Simulation summary

With r2SCAN, we obtain for HfZnAl2 (P4/mmm, #123) a G of 86.8 GPa, a Young's modulus of 208 GPa, a transverse contraction ratio of 0.20, a density of 7.56 g/cc, a bulk modulus of elasticity of 116 GPa and a universal anisotropy index A^U of 0.01. With r2SCAN+rVV10, we obtain for BaAgBiTe3 (P2_1/m, #11) a G of 18.2 GPa, a Young's modulus of 46.5 GPa, a transverse contraction ratio of 0.28, a density of 6.78 g/cc, a bulk modulus of elasticity of 33.4 GPa and a universal anisotropy index A^U of 1.2.